First-principles data

Formula; Space group; Case; Method; Atomic volume [Å3/atom]
AgTiVO5; Cc; -; r2SCAN+rVV10; 12.8
CoAl2TiO6; P63mc; -; r2SCAN+U; 10.0
Na2HfGeO5; Pna21; no spin; r2SCAN; 14.4
Y2CuHfO6; C2/m; -; r2SCAN; 13.0
TiSn2O4; C2/m; -; r2SCAN; 16.2
In3NbS6; P1; -; r2SCAN+rVV10; 22.3
RaCuNbS4; I-4; -; r2SCAN; 25.2
RhGaSb2; Cmce; no spin; r2SCAN+rVV10; 20.4
Ti3MoN5; P2/m; -; r2SCAN; 9.9
ZnSnS; P-3m1; -; r2SCAN+rVV10; 25.3
Ba3WInP4; C2/c; -; r2SCAN; 29.9
BiCu(CO3)2; P212121; -; r2SCAN+rVV10; 13.4
RbN; Pmmm; -; r2SCAN; 33.7
ErNi2ScO5; P-1; -; r2SCAN+U; 10.6
BaRh2Ge2As4; P21/c; -; r2SCAN; 20.9
BaGaSe2; C2/m; -; r2SCAN; 35.7